Relaxed structures from a DFT study of these cases:
- C on O's site with added F near the interface of amorphous HfO2 on amorphous InGaZnO4
- C on O's site near the interface of amorphous HfO2 on amorphous InGaZnO4

They can include metastable forms and reference structures, such as a clean host or a free molecule. Learned potentials proposed many of the starting structures, and made any amorphous part.

A periodic cell (CGa20Hf40In20O159Zn20, charge -2), relaxed in r2SCAN:
260
Lattice="11 0 0 0 11 0 0 0 26.3517" pbc="T T T"
O 7.861 1.073 0.053
O 6.041 8.419 0.112
In 1.709 9.34 0.243
O 4.358 5.739 0.441
O 5.162 0.115 0.458
Ga 0.849 4.373 0.716
O 3.427 8.297 0.675
In 9.515 2.194 0.903
O 10.348 5.621 0.89
Zn 5.223 2.052 1.009
O 0.198 7.992 1.122
O 7.608 9.819 1.535
Zn 6.97 7.54 1.615
O 7.169 5.464 1.707
In 4.828 9.611 1.827
O 0.732 10.334 1.846
In 1.863 1.08 1.925
In 9.682 9.617 1.87
O 0.734 2.883 1.986
O 1.83 5.417 1.962
Zn 7.263 0.643 2.07
O 3.646 2.182 2.199
In 3.633 6.642 2.227
O 6.636 2.475 2.328
Ga 8.979 5.555 2.264
O 8.787 7.508 2.299
Ga 0.645 6.81 2.479
O 9.259 0.881 2.644
O 9.211 3.699 2.671
O 5.353 7.801 2.794
O 3.186 10.485 2.834
Zn 2.938 3.815 2.869
Zn 6.196 4.244 2.958
O 1.968 7.88 3.128
O 4.485 4.925 3.441
O 5.827 10.922 3.384
O 10.451 5.973 3.643
Ga 1.595 9.666 3.601
Zn 4.195 0.97 3.749
In 0.088 3.879 3.815
Zn 8.133 2.482 3.88
O 10.338 9.353 3.93
O 1.22 0.667 4.111
O 1.989 4.056 4.545
O 7.66 6.063 4.502
In 9.126 7.667 4.526
In 10.196 0.429 4.646
In 5.777 7.29 4.785
Ga 6.83 10.463 4.834
O 3.649 6.887 4.929
O 6.726 3.355 4.992
O 7.305 8.739 4.95
O 8.163 0.758 5.224
O 10.209 2.666 5.225
O 3.711 1.784 5.413
O 2.073 9.504 5.443
In 3.638 4.872 5.522
Ga 7.259 4.883 5.867
Zn 5.395 2.207 6.128
Ga 2.989 8.07 6.136
In 2.005 0.674 6.159
O 5.946 0.158 6.291
O 5.637 5.685 6.285
O 9.934 7.598 6.46
O 10.966 10.814 6.553
O 4.77 8.532 6.657
Zn 0.389 8.89 6.839
Ga 10.63 3.101 6.989
Ga 7.753 1.026 7.122
O 0.11 4.836 7.33
O 8.386 4.939 7.311
O 1.805 7.515 7.408
O 3.252 4.562 7.513
Ga 9.795 6.153 7.547
Ga 4.899 10.191 7.474
O 0.989 1.973 7.69
O 6.483 2.289 7.702
Zn 5.548 7.021 7.726
O 3.155 10.745 7.743
O 9.196 2.202 7.781
O 8.503 10.611 8.041
Zn 1.731 5.681 8.118
In 10.37 0.49 8.568
O 7.219 7.313 8.62
In 7.774 3.621 8.935
O 0.646 9.672 8.925
O 5.842 10.473 8.979
Ga 4.183 4.58 9.172
O 4.403 6.58 9.182
Zn 2.007 2.344 9.283
O 10.362 6.737 9.257
In 7.577 9.212 9.258
Ga 2.454 10.087 9.352
Zn 5.611 1.442 9.538
O 3.914 2.708 9.515
O 6.031 4.646 9.656
O 2.421 5.365 10.07
Ga 10.944 8.382 10.076
O 3.705 9.013 10.133
O 7.27 2.219 10.321
O 9.355 4.006 10.271
O 2.208 0.569 10.385
In 6.332 6.575 10.481
Ga 3.178 7.181 10.527
O 9.916 0.892 10.59
O 9.284 8.96 10.602
Ga 9.765 5.71 10.706
O 0.986 2.804 10.915
O 1.44 7.898 11.052
O 6.519 8.684 11.103
Ga 5.007 9.85 11.341
In 7.95 0.494 11.36
O 8.218 6.305 11.506
Zn 0.643 0.599 11.582
In 3.658 1.7 11.624
Ga 1.688 4.357 11.574
C 5.579 0.689 11.668
O 4.559 6.629 11.831
O 0.116 5.351 11.874
Zn 6.359 2.617 12.118
In 9.88 2.987 12.078
O 3.441 3.799 12.069
In 8.541 8.3 12.532
O 0.407 9.936 12.575
Ga 4.442 5.093 12.809
O 4.172 9.2 12.887
O 8.068 2.006 12.969
Ga 1.077 8.287 12.962
O 6.112 4.288 13.085
O 8.244 10.343 13.115
O 10.832 1.523 13.245
O 2.699 0.967 13.343
O 10.393 7.47 13.344
Zn 7.782 5.505 13.46
O 2.023 6.687 13.46
Zn 5.479 8.007 13.521
O 1.27 3.909 13.556
O 7.177 7.335 13.737
O 9.466 4.443 13.817
Zn 10.19 10.673 13.83
Hf 0.215 5.643 14.021
Zn 3.274 10.269 14.178
Hf 1.452 2.115 14.403
O 4.259 5.467 14.636
Hf 7.504 0.867 14.651
O 1.846 8.808 14.8
O 5.711 2.207 15.111
Hf 2.974 7.066 15.27
Hf 5.651 4.184 15.37
O 4.734 8.087 15.384
O 7.377 5.036 15.489
O 9.06 10.824 15.453
O 0.763 0.303 15.592
O 8.502 2.276 15.746
O 2.939 2.58 15.836
O 1.675 5.569 15.844
O 10.207 5.951 15.822
O 6.141 10.778 15.77
O 0.167 2.789 15.914
Hf 9.179 4.217 16.089
O 3.45 10.634 16.094
Hf 4.54 1.227 16.519
Hf 10.095 1.133 16.582
Hf 1.298 9.68 16.71
Hf 5.795 9.026 16.789
O 7.483 8.04 16.934
O 10.768 8.219 17.118
O 2.381 7.793 17.166
O 5.424 4.319 17.336
Hf 1.768 3.338 17.422
Hf 0.559 6.357 17.384
O 10.868 4.313 17.632
O 8.301 4.645 17.88
O 10.456 10.565 17.874
O 5.067 7.398 17.982
O 5.845 1.466 18.055
Hf 9.024 8.756 18.13
Hf 6.71 6.107 18.181
O 9.339 1.976 18.303
O 3.47 2.287 18.267
O 2.247 10.236 18.355
O 2.09 5.124 18.55
O 1.031 1.931 18.583
O 5.085 9.914 18.566
O 7.938 10.394 18.598
Hf 3.513 8.489 19.021
Hf 5.2 3.219 19.142
O 8.09 7.194 19.204
Hf 9.778 3.805 19.261
O 10.572 6.118 19.299
Hf 9.621 0.443 19.64
Hf 2.531 0.84 19.657
O 5.814 5.299 19.729
O 1.651 7.775 19.729
Hf 6.278 0.241 19.755
O 9.956 8.862 19.995
O 6.823 2.527 20.166
Hf 1.361 5.757 20.345
O 4.537 1.272 20.38
O 8.589 4.809 20.506
O 0.464 0.177 20.608
O 2.955 9.933 20.636
O 0.394 4.024 20.696
O 4.236 7.602 20.689
O 9.638 2.235 20.77
O 4.14 3.829 20.785
O 8.076 0.181 20.946
Hf 9.246 6.72 20.89
Hf 0.768 9.126 21.045
O 2.237 1.996 21.366
O 5.958 9.917 21.466
Hf 4.649 5.717 21.595
Hf 7.537 3.554 21.733
O 0.138 7.013 21.76
Hf 0.346 2.252 21.857
O 7.887 7.829 21.87
O 2.519 5.914 21.978
Hf 4.099 2.333 22.307
O 6.49 5.204 22.294
Hf 4.153 9.225 22.259
Hf 7.874 9.783 22.404
O 2.051 8.682 22.618
O 10.049 9.556 22.577
O 4.001 0.232 22.84
O 6.137 2.434 22.868
O 8.932 5.624 22.852
O 5.07 7.388 23.106
O 4.129 4.293 23.213
O 8.687 2.899 23.277
O 0.581 0.827 23.449
Hf 1.508 6.948 23.437
O 0.377 3.41 23.511
Hf 7.227 6.725 23.558
O 8.488 0.119 24.019
O 7.23 8.767 24.126
O 3.229 2.129 24.287
Hf 9.66 4.439 24.353
Hf 10.376 10.429 24.376
O 3.94 9.278 24.515
O 6.095 0.321 24.561
Hf 7.275 2.014 24.581
O 0.074 6.033 24.613
O 2.938 6.346 24.697
Hf 4.096 0.256 24.867
O 5.875 5.842 24.896
O 0.584 8.648 24.895
Hf 1.173 2.078 24.996
Hf 3.98 4.368 25.178
O 8.472 6.362 25.251
Hf 4.565 7.43 25.326
O 8.207 3.627 25.624
O 5.541 3.075 25.724
Hf 7.248 10.042 25.79
O 10.764 0.829 25.916
O 10.721 3.364 25.925
Hf 10.133 7.294 25.879
O 9.275 9.27 25.914
O 2.236 3.708 26.006
O 2.356 0.407 26.11
Zn 6.829 4.85 26.271

A periodic cell (CGa20Hf40In20O159Zn20, charge -2), relaxed in r2SCAN:
260
Lattice="11 0 0 0 11 0 0 0 26.3517" pbc="T T T"
O 7.901 1.108 0.056
O 6.059 8.42 0.075
In 1.725 9.334 0.23
O 4.36 5.736 0.416
O 5.197 0.104 0.463
Ga 0.827 4.343 0.704
O 3.447 8.3 0.66
In 9.613 2.105 0.949
O 10.34 5.588 0.852
Zn 5.247 2.035 1.012
O 0.218 7.957 1.116
O 7.616 9.806 1.517
O 7.196 5.451 1.618
Zn 6.983 7.522 1.567
In 4.859 9.596 1.836
O 0.762 10.298 1.843
In 1.902 1.047 1.94
In 9.697 9.569 1.871
O 0.698 2.819 1.951
O 1.826 5.367 1.96
Zn 7.291 0.622 2.103
O 3.665 2.173 2.211
Ga 8.99 5.513 2.235
In 3.638 6.624 2.193
O 8.785 7.471 2.285
O 6.605 2.434 2.425
Ga 0.663 6.783 2.482
O 9.286 0.791 2.636
O 9.198 3.652 2.663
Zn 6.177 4.26 2.784
O 5.369 7.762 2.766
Zn 2.97 3.815 2.88
O 3.224 10.465 2.852
O 2.01 7.832 3.12
O 4.531 4.926 3.424
O 5.858 10.873 3.419
O 10.457 5.935 3.621
Ga 1.634 9.62 3.591
Zn 4.258 0.977 3.759
In 0.097 3.837 3.8
Zn 8.108 2.488 3.931
O 10.356 9.275 3.92
O 1.234 0.608 4.098
O 7.657 5.947 4.457
In 9.117 7.603 4.513
In 10.199 0.361 4.613
O 2.004 4 4.552
In 5.777 7.173 4.744
Ga 6.823 10.378 4.882
O 3.669 6.801 4.984
O 7.283 8.641 4.985
O 8.175 0.659 5.232
O 10.205 2.604 5.196
O 6.809 3.17 5.243
O 2.079 9.417 5.446
O 3.753 1.728 5.453
In 3.678 4.758 5.561
Ga 7.273 4.816 5.865
In 2.03 0.608 6.113
Ga 3.02 8.004 6.168
Zn 5.399 2.161 6.267
O 5.659 5.612 6.317
O 5.991 0.096 6.394
O 9.941 7.527 6.452
O 10.969 10.738 6.515
O 4.769 8.475 6.772
Zn 0.407 8.806 6.777
Ga 10.665 3.025 6.944
Ga 7.769 0.952 7.101
O 0.099 4.757 7.355
O 8.357 4.937 7.358
O 1.831 7.436 7.439
Ga 4.878 10.153 7.544
O 1.014 1.9 7.641
O 3.255 4.455 7.581
Ga 9.807 6.098 7.551
Zn 5.577 6.949 7.748
O 3.131 10.701 7.736
O 9.198 2.161 7.766
O 6.512 2.147 7.945
Zn 1.735 5.597 8.082
O 8.478 10.54 8.052
In 10.406 0.372 8.485
O 7.217 7.237 8.712
In 7.847 3.541 8.869
O 0.622 9.533 8.862
O 5.713 10.434 9.143
Zn 2.11 2.162 9.169
Ga 4.136 4.463 9.265
O 4.588 6.308 9.292
O 10.332 6.614 9.302
In 7.588 9.164 9.294
Ga 2.41 9.938 9.293
O 4.015 2.604 9.527
Zn 5.745 1.416 9.696
O 3.706 8.809 9.952
O 6.196 4.328 10.118
O 2.401 5.351 10.099
Ga 10.951 8.274 10.055
O 2.266 0.403 10.354
O 10.018 0.938 10.441
O 9.116 3.896 10.474
In 6.369 6.514 10.58
Ga 3.18 7.083 10.554
O 9.319 8.915 10.574
Ga 9.658 5.647 10.741
O 1.422 2.685 10.953
O 1.442 7.868 11.069
O 6.523 8.643 11.114
Ga 4.977 9.754 11.093
In 8.054 0.684 11.16
Zn 0.65 0.646 11.524
In 3.506 1.839 11.598
Ga 1.71 4.356 11.641
O 8.218 6.335 11.643
C 5.476 0.638 11.751
Zn 6.634 3.393 11.792
O 0.008 5.164 11.895
O 4.562 6.712 11.891
O 3.519 3.943 12.124
In 9.823 3.197 12.403
In 8.588 8.436 12.508
O 0.381 9.981 12.551
O 7.907 2.252 12.696
O 4.117 9.297 12.737
O 8.269 10.545 12.912
O 5.79 0.667 13.019
Ga 4.403 5.252 12.96
Ga 1.09 8.342 12.952
O 10.79 1.583 13.201
O 6.146 4.579 13.251
O 10.42 7.482 13.331
O 2.691 1.046 13.354
O 2.033 6.702 13.459
Zn 5.492 8.222 13.457
O 1.226 3.926 13.604
Zn 7.783 5.812 13.733
O 7.221 7.649 13.825
Zn 10.14 10.743 13.773
O 9.395 4.596 13.969
Hf 0.23 5.718 14.108
Zn 3.302 10.325 14.122
Hf 7.292 0.932 14.493
Hf 1.416 2.107 14.456
O 4.218 5.525 14.787
O 1.836 8.863 14.762
O 5.611 2.313 15.169
Hf 2.977 7.168 15.289
O 4.721 8.227 15.319
O 8.886 10.874 15.313
Hf 5.676 4.273 15.433
O 0.641 0.337 15.513
O 8.383 2.378 15.587
O 7.353 5.245 15.7
O 1.637 5.678 15.83
O 6.08 10.862 15.778
O 2.837 2.603 15.882
O 0.044 2.803 15.916
O 10.187 6.01 15.89
O 3.34 10.73 16.04
Hf 9.184 4.241 16.164
Hf 9.918 1.139 16.465
Hf 4.5 1.271 16.547
Hf 1.292 9.774 16.684
Hf 5.833 9.062 16.774
O 7.503 8.053 16.916
O 10.79 8.275 17.109
O 2.393 7.876 17.157
O 5.391 4.353 17.38
Hf 0.573 6.425 17.419
Hf 1.736 3.358 17.482
O 10.876 4.357 17.64
O 10.438 10.622 17.774
O 5.082 7.437 17.922
O 8.303 4.612 17.95
O 5.842 1.51 18.062
Hf 6.736 6.119 18.13
Hf 9.03 8.773 18.111
O 9.31 1.997 18.225
O 3.458 2.305 18.284
O 2.228 10.309 18.341
O 5.078 9.961 18.519
O 7.93 10.411 18.538
O 2.098 5.157 18.551
O 1.008 2.025 18.711
Hf 3.524 8.534 19.001
Hf 5.209 3.252 19.16
O 8.118 7.199 19.182
Hf 9.805 3.782 19.267
O 10.583 6.16 19.302
Hf 9.666 0.447 19.584
Hf 6.301 0.28 19.736
Hf 2.545 0.872 19.688
O 5.838 5.336 19.715
O 1.657 7.802 19.701
O 9.97 8.966 19.949
O 6.836 2.55 20.178
O 4.553 1.302 20.39
Hf 1.37 5.785 20.358
O 8.628 4.798 20.515
O 0.497 0.189 20.598
O 2.984 9.958 20.612
O 9.694 2.213 20.698
O 0.394 4.068 20.733
O 4.253 7.632 20.65
O 4.144 3.862 20.788
O 8.111 0.189 20.892
Hf 9.25 6.703 20.886
Hf 0.774 9.149 21.03
O 2.255 2.018 21.4
O 5.981 9.947 21.437
Hf 4.664 5.757 21.576
Hf 7.535 3.591 21.739
O 0.141 7.044 21.744
O 7.907 7.846 21.846
Hf 0.354 2.26 21.856
O 2.538 5.96 21.971
Hf 4.172 9.254 22.246
Hf 4.119 2.362 22.319
O 6.496 5.24 22.282
Hf 7.902 9.798 22.366
O 2.067 8.714 22.596
O 10.071 9.564 22.554
O 4.032 0.254 22.839
O 8.93 5.632 22.841
O 6.168 2.462 22.887
O 5.076 7.422 23.077
O 8.775 2.864 23.18
O 4.139 4.312 23.208
O 0.594 0.829 23.438
Hf 1.515 6.985 23.436
O 0.426 3.413 23.51
Hf 7.238 6.758 23.556
O 8.52 0.143 23.994
O 7.247 8.808 24.09
O 3.257 2.143 24.295
Hf 9.699 4.424 24.3
Hf 10.399 10.419 24.364
Hf 7.363 1.991 24.535
O 3.955 9.296 24.498
O 6.124 0.341 24.568
O 0.079 6.035 24.582
O 2.933 6.368 24.688
Hf 4.127 0.268 24.87
O 5.87 5.876 24.863
O 0.605 8.639 24.877
Hf 1.195 2.063 24.994
Hf 3.973 4.365 25.175
O 8.466 6.431 25.234
Hf 4.566 7.444 25.307
O 8.173 3.68 25.458
O 5.529 3.107 25.765
Hf 7.265 10.049 25.786
O 10.812 0.781 25.91
O 10.694 3.321 25.903
Hf 10.144 7.283 25.865
O 9.296 9.272 25.897
O 2.218 3.712 25.989
O 2.39 0.408 26.108
Zn 6.812 4.833 26.197

A periodic cell (CGa20Hf40In20O159Zn20, charge -2), relaxed in r2SCAN:
260
Lattice="11 0 0 0 11 0 0 0 26.3517" pbc="T T T"
O 7.88 1.061 0.035
O 6.061 8.402 0.081
In 1.726 9.321 0.237
O 5.178 0.093 0.446
O 4.375 5.72 0.412
Ga 0.857 4.348 0.714
O 3.447 8.277 0.657
In 9.541 2.169 0.903
O 10.354 5.595 0.869
Zn 5.233 2.034 0.991
O 0.233 7.958 1.109
O 7.62 9.801 1.516
Zn 6.992 7.533 1.593
O 7.197 5.46 1.664
In 4.844 9.589 1.82
O 0.744 10.31 1.833
In 1.877 1.058 1.923
In 9.699 9.585 1.862
O 0.73 2.851 1.973
O 1.845 5.387 1.962
Zn 7.271 0.616 2.069
O 3.659 2.167 2.189
In 3.656 6.61 2.205
O 6.643 2.45 2.317
Ga 8.999 5.541 2.258
O 8.81 7.498 2.275
Ga 0.677 6.793 2.485
O 9.262 0.862 2.64
O 9.228 3.683 2.658
O 5.371 7.776 2.773
O 3.203 10.46 2.823
Zn 2.965 3.796 2.895
Zn 6.203 4.234 2.864
O 2.008 7.854 3.133
O 4.524 4.913 3.419
O 5.848 10.891 3.398
O 10.471 5.961 3.636
Ga 1.621 9.639 3.605
Zn 4.213 0.95 3.733
Zn 8.154 2.459 3.846
In 0.106 3.858 3.817
O 10.367 9.319 3.92
O 1.245 0.624 4.104
O 7.689 6.021 4.445
In 9.147 7.645 4.523
In 10.213 0.4 4.617
O 2.011 4.026 4.57
In 5.793 7.226 4.756
Ga 6.837 10.418 4.854
O 6.796 3.281 5.029
O 3.681 6.813 4.962
O 7.309 8.689 4.979
O 8.181 0.707 5.233
O 10.232 2.631 5.233
O 3.741 1.745 5.413
O 2.103 9.456 5.461
In 3.696 4.78 5.559
Ga 7.308 4.856 5.816
In 2.034 0.654 6.149
Zn 5.451 2.205 6.054
Ga 3.009 8.004 6.143
O 5.982 0.128 6.349
O 5.692 5.635 6.299
O 9.956 7.578 6.471
O 10.983 10.765 6.524
O 4.773 8.476 6.728
Zn 0.438 8.842 6.815
Ga 10.655 3.066 6.988
Ga 7.772 0.991 7.099
O 8.386 4.956 7.311
O 0.112 4.793 7.408
O 1.832 7.456 7.431
Ga 4.884 10.142 7.49
O 3.315 4.535 7.596
Ga 9.82 6.141 7.562
O 1.001 1.937 7.706
Zn 5.582 6.957 7.737
O 9.174 2.212 7.812
O 6.49 2.267 7.768
O 3.171 10.779 7.783
Zn 1.764 5.625 8.104
O 8.482 10.614 8.095
In 10.427 0.413 8.482
O 7.226 7.252 8.699
In 7.76 3.619 8.838
O 0.675 9.604 8.918
O 5.76 10.49 9.054
Zn 5.325 1.442 9.18
Ga 4.165 4.541 9.295
O 4.548 6.45 9.292
O 10.296 6.668 9.324
In 7.583 9.183 9.269
Zn 1.942 2.281 9.365
Ga 2.456 10.079 9.38
O 3.875 2.683 9.609
O 6.102 4.413 10.047
O 2.44 5.4 10.133
Ga 10.949 8.333 10.08
O 3.727 8.964 10.086
O 2.259 0.557 10.444
O 10.092 0.92 10.457
O 8.937 3.919 10.545
In 6.338 6.576 10.572
Ga 3.201 7.191 10.567
O 9.307 8.991 10.601
O 6.553 1.567 10.725
Ga 9.616 5.653 10.734
O 0.966 2.87 10.956
O 1.438 7.888 11.089
O 6.542 8.711 11.107
Ga 5.087 9.957 11.213
In 8.31 0.571 11.354
Zn 0.706 0.604 11.636
Ga 1.678 4.413 11.622
O 8.184 6.366 11.623
C 5.677 0.787 11.842
In 3.751 1.77 11.787
Zn 6.8 3.32 11.762
O 10.981 5.269 11.897
O 4.553 6.72 11.926
O 3.42 3.877 12.171
In 10.014 3.17 12.317
In 8.562 8.373 12.528
O 0.334 9.927 12.582
O 8.091 2.178 12.801
O 4.226 9.412 12.806
Ga 4.42 5.182 12.898
Ga 1.061 8.298 12.972
O 8.232 10.427 13.042
O 10.78 1.487 13.247
O 6.151 4.491 13.179
O 2.615 0.992 13.364
O 10.383 7.483 13.394
O 2.003 6.663 13.465
Zn 5.478 8.177 13.468
O 1.119 3.888 13.594
Zn 7.773 5.734 13.694
O 7.187 7.558 13.826
Zn 10.174 10.657 13.902
O 9.39 4.552 13.955
Hf 0.178 5.701 14.118
Zn 3.257 10.288 14.172
Hf 7.322 0.949 14.48
Hf 1.373 2.09 14.469
O 4.226 5.474 14.734
O 1.838 8.824 14.768
O 5.595 2.249 15.059
Hf 2.963 7.098 15.283
O 4.69 8.173 15.323
Hf 5.665 4.218 15.393
O 8.85 10.871 15.375
O 0.61 0.284 15.542
O 8.339 2.347 15.648
O 7.33 5.197 15.681
O 6.035 10.82 15.685
O 1.618 5.622 15.837
O 2.829 2.582 15.867
O 0.019 2.76 15.935
O 10.162 5.988 15.908
O 3.316 10.702 16.081
Hf 9.164 4.216 16.156
Hf 9.901 1.116 16.52
Hf 4.492 1.244 16.51
Hf 5.812 9.037 16.749
Hf 1.275 9.722 16.705
O 7.491 8.05 16.908
O 10.773 8.243 17.122
O 2.376 7.825 17.154
O 5.361 4.269 17.334
Hf 0.561 6.389 17.43
Hf 1.727 3.329 17.483
O 10.863 4.323 17.643
O 10.417 10.588 17.812
O 8.29 4.589 17.945
O 5.073 7.397 17.905
O 5.819 1.459 18.027
Hf 6.727 6.087 18.117
Hf 9.011 8.748 18.121
O 9.291 1.974 18.269
O 3.438 2.264 18.273
O 2.201 10.252 18.359
O 5.072 9.915 18.508
O 2.089 5.121 18.555
O 7.92 10.391 18.558
O 0.993 1.983 18.7
Hf 3.52 8.489 18.996
Hf 5.191 3.206 19.139
O 8.098 7.164 19.171
Hf 9.795 3.773 19.279
O 10.571 6.115 19.309
Hf 9.643 0.428 19.616
Hf 6.285 0.242 19.734
Hf 2.532 0.834 19.678
O 5.823 5.282 19.683
O 1.648 7.762 19.696
O 9.952 8.897 19.967
O 6.821 2.497 20.149
O 4.538 1.265 20.371
Hf 1.367 5.755 20.366
O 8.613 4.777 20.526
O 0.477 0.156 20.605
O 4.247 7.587 20.643
O 2.98 9.918 20.609
O 9.66 2.205 20.743
O 0.395 4.032 20.725
O 4.139 3.826 20.778
O 8.091 0.169 20.91
Hf 9.243 6.691 20.89
Hf 0.768 9.112 21.03
O 2.246 1.985 21.383
O 5.967 9.915 21.429
Hf 4.661 5.715 21.573
Hf 7.52 3.532 21.719
O 0.143 7.015 21.746
O 7.885 7.824 21.836
Hf 0.353 2.236 21.858
O 2.535 5.928 21.977
Hf 4.166 9.22 22.242
Hf 4.106 2.328 22.309
O 6.502 5.198 22.266
Hf 7.893 9.774 22.378
O 2.061 8.685 22.594
O 10.059 9.54 22.557
O 4.016 0.219 22.827
O 8.947 5.643 22.848
O 6.142 2.417 22.858
O 5.079 7.383 23.072
O 8.698 2.892 23.241
O 4.139 4.286 23.2
O 0.59 0.812 23.437
Hf 1.514 6.96 23.445
O 0.389 3.394 23.505
Hf 7.24 6.724 23.543
O 8.506 0.109 23.994
O 7.248 8.762 24.096
O 3.244 2.115 24.277
Hf 9.678 4.423 24.334
Hf 10.388 10.41 24.366
O 6.111 0.307 24.548
O 3.953 9.264 24.493
Hf 7.292 2 24.571
O 0.081 6.021 24.596
O 2.944 6.342 24.684
Hf 4.111 0.24 24.858
O 5.883 5.835 24.862
O 0.602 8.625 24.878
Hf 1.186 2.058 24.993
Hf 3.992 4.35 25.169
O 8.473 6.358 25.244
Hf 4.576 7.419 25.31
O 8.216 3.62 25.584
O 5.553 3.055 25.703
Hf 7.263 10.029 25.775
O 10.779 0.802 25.901
O 10.728 3.341 25.909
Hf 10.144 7.271 25.876
O 9.291 9.25 25.895
O 2.242 3.695 25.991
O 2.37 0.391 26.093
Zn 6.865 4.865 26.226
